Relaxed structures from a DFT study of interstitial O near the interface of monoclinic HfO2(001) on amorphous SiO2

They can include metastable forms and reference structures, such as a clean host or a free molecule. Learned potentials proposed many of the starting structures, and made any amorphous part.

A periodic cell (Hf50O179Si39), relaxed in r2SCAN:
268
Lattice="11.4649 0 0 0.1224 11.5557 0 0 0 26.6217" pbc="T T T"
O 0.51 4.088 0.029
O 10.453 1.862 0.079
O 2.858 8.642 0.079
O 7.916 8.885 0.127
O 3.407 11.31 0.072
O 1.156 6.723 0.202
O 6.082 4.157 0.267
O 2.728 2.287 0.491
O 0.562 9.31 0.49
O 7.415 0.277 0.615
O 9.642 5.284 0.569
O 5.451 7.008 0.744
Hf 5.638 11.425 0.692
Hf 3.537 6.784 0.928
Hf 9.972 9.032 0.97
Hf 0.74 2.244 1.2
Hf 7.698 4.516 1.194
Hf 9.091 0.809 1.383
Hf 4.679 3.197 1.369
Hf 2.381 10.104 1.534
Hf 0.117 5.586 1.579
O 3.57 4.905 1.727
Hf 6.808 7.998 1.672
O 1.156 0.32 1.753
O 8.271 2.717 1.774
O 5.828 9.732 1.869
O 10.617 7.369 1.987
O 5.45 1.462 2.35
O 7.732 6.173 2.445
O 10.104 10.707 2.385
O 0.895 3.778 2.526
O 3.275 8.366 2.551
O 10.784 1.762 2.72
O 8.598 8.682 2.709
O 3.843 10.986 2.746
O 6.264 4.045 2.791
O 1.66 6.287 2.812
O 3.524 2.869 3.219
O 10.334 5.141 3.246
O 8.125 0.585 3.27
O 1.229 9.751 3.256
O 5.879 7.599 3.489
Hf 0.196 0.02 3.634
Hf 7.127 2.323 3.66
Hf 2.602 4.636 3.684
Hf 9.485 6.987 3.696
Hf 4.821 9.367 3.727
Hf 3.96 1.068 4.011
Hf 10.845 3.367 4.14
Hf 1.762 7.946 4.112
Hf 8.653 10.321 4.077
Hf 6.308 5.701 4.154
O 1.923 0.804 4.383
O 4.309 5.412 4.448
O 6.64 10.058 4.427
O 8.839 3.063 4.479
O 11.217 7.582 4.542
O 5.857 1.334 5.014
O 10.537 10.566 5.028
O 1.3 3.652 5.084
O 8.213 5.944 5.101
O 3.642 8.263 5.142
O 11.139 1.484 5.316
O 8.935 8.406 5.345
O 4.359 10.745 5.321
O 6.588 3.799 5.358
O 2.053 6.095 5.395
O 3.587 2.058 5.888
O 1.356 8.989 5.902
O 8.271 11.309 5.912
O 10.489 4.386 5.953
O 5.949 6.597 6.039
Hf 1.582 1.754 6.264
Hf 8.47 4.073 6.327
Hf 10.839 8.642 6.316
Hf 6.27 10.978 6.273
Hf 3.919 6.373 6.353
Hf 9.896 0.432 6.691
Hf 5.315 2.76 6.692
Hf 3.101 9.67 6.721
Hf 0.766 5.078 6.766
Hf 7.695 7.362 6.763
O 2.135 11.464 7.015
O 8.96 2.252 7.101
O 4.361 4.544 7.108
O 6.697 9.132 7.062
O 11.306 6.871 7.199
O 6.21 1.062 7.635
O 10.88 10.293 7.626
O 1.653 3.368 7.691
O 4.004 7.971 7.748
O 8.576 5.668 7.754
O 0.097 1.307 7.926
O 4.777 10.539 7.908
O 7.012 3.646 7.972
O 2.446 5.935 8.01
O 9.344 8.217 7.984
O 8.832 0.108 8.502
O 4.282 2.447 8.523
O 2.007 9.32 8.481
O 11.157 4.729 8.603
O 6.676 7.057 8.67
Hf 7.914 1.892 8.881
Hf 3.329 4.226 8.941
Hf 5.672 8.828 8.918
Hf 1.093 11.136 8.853
Hf 10.229 6.543 9.033
Hf 4.708 0.613 9.265
Hf 0.162 2.912 9.346
Hf 9.388 9.842 9.33
Hf 7.107 5.224 9.416
Hf 2.511 7.574 9.418
O 2.711 0.268 9.647
O 7.391 9.583 9.677
O 9.637 2.463 9.841
O 5.1 4.905 9.836
O 0.537 7.132 9.867
O 6.596 0.861 10.23
O 11.276 10.146 10.181
O 2.039 3.185 10.278
O 8.97 5.42 10.397
O 4.447 7.749 10.372
O 0.467 1.012 10.528
O 7.341 3.317 10.519
O 5.14 10.252 10.489
O 2.839 5.627 10.596
O 9.68 7.98 10.64
O 4.326 1.621 11.062
O 2.138 8.867 11.064
O 8.977 10.973 11.112
O 11.26 3.88 11.214
Hf 2.324 1.208 11.516
O 6.715 6.124 11.498
Hf 9.226 3.646 11.572
Hf 4.715 5.937 11.608
Hf 0.139 8.305 11.63
Hf 7.063 10.493 11.567
Hf 10.635 0.002 11.814
Hf 6.139 2.217 11.778
Hf 3.874 9.473 11.883
Hf 1.596 4.577 11.966
Hf 8.414 7.059 12.318
O 7.511 8.776 12.309
O 3.03 11.143 12.342
O 5.013 3.865 12.482
O 1.468 6.926 12.544
O 11.012 9.853 12.682
O 9.648 1.674 12.776
O 2.557 2.886 12.829
O 7.218 0.686 12.853
O 7.618 3.092 13.033
O 10.493 7.087 12.974
O 4.018 7.721 12.989
O 0.706 0.663 13.138
O 9.37 4.949 13.087
O 5.463 10.515 13.07
O 3.283 5.403 13.235
Si 4.008 3.102 13.541
O 4.797 1.601 13.605
Si 8.258 1.721 13.629
O 0.499 4.756 13.557
Si 2.714 6.898 13.564
Si 10.662 5.649 13.785
Si 5.04 0.047 14.233
O 8.121 6.998 14.312
O 1.599 9.816 14.255
Si 0.835 11.286 14.451
O 10.787 11.023 15.026
O 3.889 3.519 15.056
O 2.297 7.392 15.054
O 3.93 11.061 15.087
O 8.208 1.677 15.251
O 6.166 0.212 15.368
O 10.658 5.752 15.373
Si 1.607 8.787 15.524
O 8.949 9.151 15.611
O 1.513 0.397 15.717
Si 8.239 7.677 15.753
O 11.522 8.641 15.96
Si 10.363 9.8 16.015
Si 6.908 1.355 16.221
Si 2.897 11.113 16.313
O 5.988 2.69 16.43
O 6.774 7.803 16.413
Si 4.601 3.545 16.497
O 2.456 9.577 16.671
O 4.776 5.114 16.82
Si 10.349 5.927 16.919
O 9.059 6.886 16.945
O 3.529 2.922 17.524
O 10.132 4.379 17.509
O 10.316 10.403 17.498
O 3.38 0.286 17.608
O 7.245 0.732 17.674
O 0.139 6.543 17.723
O 4.612 7.646 17.74
Si 6.131 8.252 17.813
O 6.373 9.841 17.896
Si 4.247 6.08 18.012
O 2.663 5.909 18.241
Si 3.085 1.664 18.418
Si 7.092 11.044 18.707
O 1.522 1.729 18.802
O 9.673 4.622 18.888
Si 1.231 6.29 18.878
Si 10.135 10.593 19.079
O 6.749 7.626 19.195
O 5.104 5.58 19.296
O 8.533 10.666 19.366
O 10.793 0.373 19.539
O 4.018 1.687 19.722
O 1.397 7.639 19.728
O 0.695 5.101 19.839
O 10.836 9.36 19.868
O 6.021 11.369 19.87
Si 0.462 1.424 19.994
Si 10.779 4.309 20.095
Si 6.248 6.386 20.107
O 11.133 2.773 20.352
O 7.517 5.474 20.486
Si 0.781 8.885 20.516
O 1.911 10.06 20.495
Si 4.894 0.754 20.701
O 1.298 0.914 21.298
O 9.927 4.843 21.362
O 5.903 1.704 21.52
O 5.511 6.805 21.508
Si 2.314 11.15 21.642
O 3.913 11.477 21.589
Si 8.38 5.016 21.775
O 5.238 4.182 21.991
O 0.521 8.48 22.066
O 7.76 3.589 22.294
Si 6.252 2.988 22.413
Si 5.028 5.684 22.573
O 8.282 6.194 22.901
O 3.517 5.818 23.066
O 1.823 10.517 23.073
Si 0.764 9.307 23.429
O 6.003 2.458 23.928
O 5.933 5.795 23.916
O 10.819 9.851 23.976
Si 7.301 6.586 24.139
O 10.066 0.717 24.315
O 1.623 4.785 24.33
O 7.014 8.149 24.347
O 11.241 2.981 24.385
Si 3.161 5.194 24.53
O 8.277 10.366 24.472
O 3.473 1.407 24.57
O 1.307 8.33 24.593
O 10.587 5.46 24.764
Si 9.791 10.769 24.795
Si 4.731 2.424 24.896
O 4.032 3.87 24.901
Si 0.276 4.372 25.047
Si 11.053 1.615 25.182
Si 7.239 9.438 25.315
O 8.031 6.016 25.491
O 1.073 1.039 25.649
O 3.439 6.231 25.683
O 5.917 10.248 25.709
Si 9.626 6.201 25.825
Si 2.704 1.073 25.961
O 10.083 7.714 26.003
Si 1.36 8.202 26.192
O 5.146 1.828 26.366
O 9.945 10.784 26.414

A periodic cell (Hf50O179Si39), relaxed in r2SCAN:
268
Lattice="11.4649 0 0 0.1224 11.5557 0 0 0 26.6217" pbc="T T T"
O 0.508 4.086 0.031
O 10.455 1.858 0.083
O 2.862 8.64 0.085
O 7.915 8.871 0.118
O 3.409 11.31 0.072
O 1.157 6.722 0.203
O 6.094 4.155 0.268
O 2.734 2.287 0.491
O 0.565 9.309 0.497
O 7.419 0.271 0.614
O 9.637 5.289 0.555
O 5.451 7.003 0.745
Hf 5.643 11.421 0.685
Hf 3.537 6.78 0.931
Hf 9.972 9.028 0.969
Hf 0.744 2.241 1.202
Hf 7.706 4.51 1.199
Hf 9.094 0.803 1.385
Hf 4.685 3.194 1.366
Hf 2.384 10.103 1.538
Hf 0.115 5.584 1.576
O 3.573 4.901 1.727
Hf 6.808 7.997 1.669
O 1.159 0.318 1.755
O 8.275 2.712 1.777
O 5.827 9.73 1.867
O 10.616 7.365 1.985
O 5.451 1.459 2.348
O 7.732 6.171 2.444
O 10.107 10.703 2.387
O 0.895 3.776 2.527
O 3.276 8.362 2.554
O 10.786 1.759 2.723
O 8.598 8.681 2.705
O 6.266 4.041 2.792
O 1.66 6.283 2.811
O 3.843 10.983 2.75
O 3.527 2.867 3.219
O 10.329 5.136 3.24
O 8.125 0.581 3.27
O 1.232 9.749 3.26
O 5.882 7.598 3.489
Hf 0.196 0.017 3.637
Hf 7.127 2.318 3.66
Hf 2.603 4.633 3.683
Hf 9.483 6.985 3.694
Hf 4.822 9.365 3.728
Hf 3.96 1.066 4.011
Hf 10.846 3.364 4.14
Hf 1.761 7.943 4.113
Hf 8.655 10.318 4.077
Hf 6.308 5.699 4.153
O 1.923 0.805 4.384
O 4.308 5.412 4.445
O 6.64 10.057 4.427
O 8.839 3.059 4.48
O 11.215 7.58 4.541
O 5.857 1.332 5.015
O 10.537 10.563 5.031
O 1.299 3.65 5.085
O 8.213 5.942 5.099
O 3.641 8.262 5.142
O 11.138 1.482 5.321
O 8.932 8.405 5.34
O 4.36 10.743 5.323
O 6.588 3.798 5.357
O 2.052 6.093 5.394
O 3.587 2.054 5.891
O 10.488 4.387 5.949
O 1.356 8.983 5.905
O 8.271 11.309 5.912
O 5.948 6.596 6.038
Hf 1.582 1.753 6.266
Hf 8.469 4.072 6.325
Hf 10.837 8.641 6.315
Hf 6.27 10.979 6.272
Hf 3.919 6.372 6.351
Hf 9.895 0.429 6.696
Hf 5.315 2.76 6.691
Hf 3.099 9.67 6.72
Hf 0.763 5.077 6.766
Hf 7.694 7.363 6.761
O 2.129 11.461 7.012
O 8.962 2.251 7.104
O 4.356 4.541 7.104
O 6.698 9.135 7.064
O 11.303 6.87 7.198
O 6.21 1.062 7.636
O 10.881 10.291 7.629
O 1.652 3.366 7.693
O 4.003 7.97 7.745
O 8.574 5.668 7.752
O 0.096 1.307 7.935
O 4.776 10.539 7.91
O 7.011 3.646 7.967
O 2.446 5.932 8.009
O 9.34 8.22 7.976
O 8.829 0.106 8.506
O 4.286 2.451 8.526
O 2.011 9.324 8.485
O 11.153 4.726 8.601
O 6.677 7.06 8.667
Hf 7.913 1.89 8.879
Hf 3.328 4.226 8.941
Hf 5.672 8.83 8.918
Hf 1.091 11.136 8.855
Hf 10.223 6.546 9.034
Hf 4.707 0.613 9.263
Hf 0.161 2.915 9.349
Hf 9.389 9.834 9.339
Hf 7.107 5.226 9.41
Hf 2.513 7.571 9.411
O 2.706 0.285 9.637
O 7.389 9.577 9.693
O 9.637 2.458 9.845
O 5.096 4.918 9.823
O 0.538 7.126 9.86
O 6.596 0.861 10.234
O 11.28 10.149 10.185
O 2.036 3.191 10.283
O 8.968 5.416 10.396
O 4.448 7.753 10.365
O 7.337 3.321 10.509
O 5.138 10.254 10.493
O 0.466 1.017 10.552
O 2.831 5.629 10.604
O 9.675 7.991 10.619
O 4.321 1.617 11.06
O 2.141 8.841 11.066
O 8.979 10.966 11.125
O 11.256 3.891 11.216
Hf 2.326 1.207 11.518
O 6.711 6.133 11.496
Hf 9.218 3.643 11.565
Hf 4.709 5.939 11.602
Hf 0.143 8.306 11.614
Hf 7.063 10.496 11.575
Hf 10.639 -0.001 11.834
Hf 6.134 2.22 11.772
Hf 3.874 9.463 11.882
Hf 1.59 4.57 11.972
O 2.994 11.122 12.312
Hf 8.377 7.059 12.356
O 7.507 8.787 12.353
O 5.013 3.89 12.455
O 1.453 6.916 12.583
O 11.023 9.838 12.68
O 9.641 1.671 12.785
O 2.56 2.883 12.828
O 7.212 0.686 12.859
O 10.47 7.078 12.912
O 7.612 3.094 13.023
O 4.021 7.696 12.973
O 9.376 4.923 13.097
O 5.436 10.536 13.076
O 0.674 0.615 13.203
O 3.278 5.382 13.239
Si 4.011 3.143 13.531
O 4.844 1.658 13.577
Si 8.249 1.727 13.633
O 0.492 4.723 13.585
Si 2.722 6.88 13.578
Si 10.677 5.655 13.716
Si 5.039 0.103 14.213
O 8.092 6.909 14.339
O 1.614 9.757 14.277
Si 0.787 11.195 14.489
O 10.745 10.863 15.046
O 3.851 11.276 15.023
O 3.888 3.521 15.055
O 2.373 7.362 15.084
O 8.181 1.691 15.255
O 10.672 6.101 15.296
O 6.145 0.212 15.376
Si 1.731 8.771 15.578
O 1.404 0.292 15.806
Si 8.282 7.448 15.843
O 9.117 8.849 15.777
O 10.613 4.806 16.051
Si 10.438 9.681 16.127
Si 6.887 1.359 16.229
O 0.245 8.661 16.176
Si 2.906 11.153 16.311
O 6.811 7.744 16.444
O 5.965 2.693 16.451
Si 4.581 3.56 16.504
O 2.679 9.57 16.632
O 4.754 5.132 16.814
O 8.897 6.51 17.06
Si 10.204 5.641 17.427
O 3.498 2.963 17.535
O 10.287 10.409 17.547
O 3.383 0.335 17.603
O 7.235 0.735 17.678
O 4.611 7.664 17.722
Si 6.138 8.245 17.808
O 11.479 6.534 17.878
O 6.401 9.833 17.875
Si 4.21 6.109 17.995
O 2.618 5.963 18.204
Si 3.071 1.697 18.429
O 9.988 4.556 18.624
Si 7.08 11.044 18.709
O 1.509 1.739 18.82
Si 1.22 6.327 18.932
Si 10.115 10.61 19.124
O 6.723 7.636 19.212
O 5.042 5.603 19.294
O 8.511 10.692 19.406
O 10.779 0.388 19.58
O 4.011 1.718 19.728
O 1.429 7.702 19.729
O 5.976 11.36 19.845
O 0.743 5.147 19.942
O 10.816 9.377 19.915
Si 0.446 1.45 20.016
Si 10.801 4.341 20.032
Si 6.213 6.382 20.095
O 11.115 2.803 20.342
O 7.481 5.441 20.419
Si 0.782 8.921 20.534
O 1.887 10.117 20.507
Si 4.882 0.766 20.693
O 1.285 0.961 21.328
O 9.893 4.874 21.26
O 5.919 1.697 21.501
O 5.512 6.791 21.512
O 3.901 11.51 21.599
Si 8.361 5.016 21.713
Si 2.3 11.193 21.662
O 5.233 4.169 21.988
O 0.546 8.492 22.079
O 7.761 3.591 22.263
Si 6.258 2.981 22.399
Si 5.027 5.67 22.575
O 8.261 6.199 22.835
O 3.519 5.809 23.071
O 1.817 10.547 23.09
Si 0.774 9.322 23.442
O 6.01 2.446 23.914
O 5.94 5.786 23.912
O 10.82 9.849 23.983
Si 7.31 6.586 24.1
O 10.066 0.716 24.319
O 1.637 4.758 24.336
O 7.019 8.149 24.323
O 11.231 2.981 24.388
Si 3.169 5.184 24.536
O 8.278 10.364 24.473
O 3.478 1.406 24.569
O 1.319 8.343 24.6
O 10.61 5.471 24.756
Si 9.791 10.768 24.798
Si 4.743 2.418 24.89
O 4.052 3.868 24.906
Si 0.281 4.368 25.047
Si 11.053 1.615 25.185
Si 7.241 9.428 25.306
O 8.053 6.018 25.441
O 1.077 1.044 25.65
O 3.439 6.225 25.687
O 5.919 10.238 25.705
Si 9.635 6.206 25.809
Si 2.709 1.074 25.96
O 10.093 7.718 25.999
Si 1.363 8.204 26.198
O 5.157 1.824 26.362
O 9.945 10.782 26.418

A periodic cell (Hf50O179Si39), relaxed in r2SCAN:
268
Lattice="11.4649 0 0 0.1224 11.5557 0 0 0 26.6217" pbc="T T T"
O 0.507 4.086 0.031
O 10.455 1.858 0.083
O 2.862 8.64 0.085
O 7.915 8.871 0.117
O 3.409 11.31 0.072
O 1.157 6.723 0.203
O 6.094 4.155 0.268
O 2.734 2.287 0.491
O 0.565 9.309 0.497
O 7.418 0.271 0.615
O 9.637 5.289 0.555
O 5.451 7.003 0.745
Hf 5.643 11.421 0.686
Hf 3.537 6.781 0.931
Hf 9.972 9.028 0.969
Hf 0.744 2.241 1.202
Hf 7.706 4.51 1.199
Hf 9.094 0.803 1.385
Hf 4.685 3.195 1.366
Hf 2.384 10.103 1.537
Hf 0.115 5.584 1.576
O 3.574 4.901 1.727
Hf 6.808 7.996 1.669
O 1.159 0.318 1.755
O 8.275 2.712 1.777
O 5.827 9.73 1.867
O 10.616 7.365 1.985
O 5.451 1.459 2.348
O 7.732 6.171 2.445
O 10.107 10.703 2.387
O 0.895 3.776 2.527
O 3.276 8.362 2.554
O 10.786 1.759 2.723
O 8.598 8.681 2.705
O 3.843 10.983 2.75
O 6.266 4.041 2.792
O 1.66 6.283 2.811
O 3.527 2.867 3.219
O 10.329 5.136 3.24
O 8.125 0.581 3.27
O 1.232 9.75 3.26
O 5.881 7.598 3.488
Hf 0.196 0.017 3.637
Hf 7.127 2.318 3.66
Hf 2.602 4.633 3.683
Hf 9.483 6.985 3.694
Hf 4.822 9.364 3.728
Hf 3.96 1.066 4.011
Hf 10.846 3.364 4.14
Hf 1.761 7.943 4.113
Hf 8.655 10.318 4.077
Hf 6.308 5.699 4.153
O 1.923 0.805 4.384
O 4.308 5.412 4.445
O 6.64 10.056 4.427
O 8.839 3.059 4.48
O 11.215 7.58 4.541
O 5.857 1.332 5.015
O 10.537 10.563 5.031
O 1.299 3.65 5.085
O 8.213 5.942 5.099
O 3.641 8.262 5.142
O 11.138 1.481 5.321
O 8.933 8.405 5.34
O 4.36 10.743 5.323
O 6.587 3.798 5.357
O 2.052 6.093 5.394
O 3.587 2.054 5.891
O 10.488 4.386 5.95
O 1.356 8.983 5.905
O 8.271 11.309 5.912
O 5.948 6.596 6.038
Hf 1.582 1.753 6.265
Hf 8.469 4.072 6.325
Hf 10.837 8.641 6.315
Hf 6.27 10.978 6.272
Hf 3.919 6.372 6.351
Hf 9.895 0.428 6.696
Hf 5.315 2.76 6.691
Hf 3.099 9.67 6.72
Hf 0.763 5.077 6.766
Hf 7.694 7.363 6.761
O 2.129 11.461 7.012
O 8.962 2.251 7.103
O 4.356 4.541 7.104
O 6.698 9.135 7.064
O 11.303 6.87 7.198
O 6.21 1.062 7.636
O 10.881 10.291 7.629
O 1.652 3.366 7.693
O 4.003 7.97 7.745
O 8.574 5.668 7.752
O 0.096 1.307 7.935
O 4.776 10.539 7.909
O 7.011 3.646 7.967
O 2.446 5.932 8.009
O 9.34 8.22 7.976
O 8.829 0.106 8.506
O 4.287 2.45 8.526
O 2.011 9.324 8.485
O 11.153 4.726 8.602
O 6.677 7.06 8.667
Hf 7.914 1.89 8.879
Hf 3.328 4.226 8.941
Hf 5.672 8.829 8.918
Hf 1.091 11.136 8.855
Hf 10.223 6.546 9.034
Hf 4.707 0.612 9.263
Hf 0.161 2.914 9.349
Hf 9.389 9.834 9.339
Hf 7.107 5.225 9.41
Hf 2.513 7.571 9.41
O 2.706 0.284 9.637
O 7.389 9.577 9.693
O 9.637 2.458 9.845
O 5.096 4.917 9.823
O 0.538 7.126 9.86
O 6.596 0.861 10.234
O 11.28 10.148 10.185
O 2.036 3.191 10.283
O 8.968 5.416 10.396
O 4.448 7.753 10.364
O 7.337 3.321 10.51
O 5.138 10.254 10.493
O 0.465 1.016 10.552
O 2.831 5.629 10.603
O 9.675 7.991 10.618
O 4.322 1.617 11.06
O 2.141 8.841 11.066
O 8.979 10.965 11.126
O 11.256 3.891 11.216
Hf 2.326 1.207 11.518
O 6.711 6.132 11.495
Hf 9.218 3.643 11.565
Hf 4.71 5.938 11.602
Hf 0.143 8.306 11.614
Hf 7.062 10.496 11.575
Hf 6.134 2.22 11.772
Hf 10.762 11.554 11.834
Hf 3.874 9.463 11.882
Hf 1.59 4.57 11.972
O 2.994 11.121 12.312
Hf 8.378 7.058 12.356
O 7.507 8.787 12.352
O 5.013 3.889 12.455
O 1.453 6.916 12.583
O 11.024 9.838 12.68
O 9.641 1.67 12.785
O 2.561 2.882 12.829
O 7.212 0.685 12.859
O 10.471 7.078 12.911
O 7.613 3.093 13.023
O 4.021 7.696 12.973
O 9.376 4.923 13.097
O 5.436 10.536 13.076
O 0.675 0.615 13.202
O 3.278 5.381 13.239
Si 4.011 3.143 13.53
O 4.845 1.658 13.578
Si 8.249 1.726 13.633
O 0.492 4.723 13.585
Si 2.722 6.88 13.578
Si 10.677 5.655 13.716
Si 5.04 0.103 14.213
O 8.093 6.91 14.339
O 1.615 9.758 14.277
Si 0.788 11.196 14.488
O 10.745 10.864 15.046
O 3.851 11.277 15.024
O 3.888 3.521 15.055
O 2.373 7.362 15.084
O 8.182 1.691 15.255
O 10.672 6.101 15.296
O 6.146 0.211 15.375
Si 1.731 8.771 15.577
O 1.404 0.293 15.806
Si 8.282 7.449 15.842
O 9.117 8.85 15.776
O 10.613 4.807 16.051
Si 10.438 9.682 16.126
Si 6.887 1.359 16.229
O 0.244 8.661 16.174
Si 2.906 11.153 16.311
O 6.811 7.745 16.444
O 5.965 2.692 16.451
Si 4.581 3.56 16.504
O 2.678 9.57 16.632
O 4.754 5.131 16.814
O 8.898 6.512 17.06
Si 10.204 5.642 17.427
O 3.498 2.962 17.534
O 10.288 10.409 17.546
O 3.383 0.334 17.604
O 7.236 0.735 17.678
O 4.611 7.663 17.722
Si 6.138 8.244 17.808
O 11.48 6.535 17.877
O 6.4 9.833 17.875
Si 4.21 6.109 17.995
O 2.618 5.963 18.205
Si 3.071 1.697 18.429
O 9.988 4.558 18.624
Si 7.079 11.044 18.709
O 1.509 1.739 18.819
Si 1.221 6.327 18.932
Si 10.115 10.611 19.124
O 6.723 7.636 19.212
O 5.042 5.603 19.295
O 8.511 10.691 19.406
O 10.779 0.389 19.58
O 4.011 1.718 19.728
O 1.43 7.703 19.729
O 5.976 11.36 19.845
O 0.743 5.148 19.942
O 10.817 9.377 19.915
Si 0.446 1.45 20.015
Si 10.801 4.342 20.032
Si 6.213 6.382 20.095
O 11.115 2.803 20.341
O 7.481 5.441 20.42
Si 0.782 8.922 20.533
O 1.888 10.118 20.507
Si 4.882 0.766 20.693
O 1.285 0.962 21.328
O 9.893 4.874 21.261
O 5.92 1.698 21.501
O 5.512 6.791 21.513
O 3.901 11.511 21.599
Si 8.361 5.017 21.714
Si 2.3 11.194 21.662
O 5.233 4.169 21.988
O 0.546 8.493 22.079
O 7.761 3.591 22.264
Si 6.258 2.981 22.399
Si 5.027 5.67 22.575
O 8.261 6.2 22.836
O 3.519 5.81 23.072
O 1.817 10.548 23.09
Si 0.773 9.322 23.441
O 6.009 2.447 23.914
O 5.94 5.786 23.912
O 10.819 9.85 23.983
Si 7.309 6.587 24.1
O 10.066 0.716 24.319
O 1.637 4.759 24.336
O 7.018 8.149 24.323
O 11.231 2.981 24.388
Si 3.169 5.185 24.536
O 8.278 10.365 24.473
O 3.478 1.406 24.569
O 1.319 8.344 24.6
O 10.609 5.471 24.756
Si 9.791 10.768 24.798
Si 4.743 2.418 24.89
O 4.052 3.868 24.906
Si 0.281 4.369 25.047
Si 11.053 1.615 25.185
Si 7.24 9.428 25.305
O 8.053 6.019 25.442
O 1.077 1.044 25.65
O 3.439 6.225 25.687
O 5.919 10.239 25.705
Si 9.635 6.206 25.809
Si 2.708 1.074 25.96
O 10.093 7.718 25.999
Si 1.363 8.204 26.198
O 5.156 1.824 26.362
O 9.945 10.782 26.418
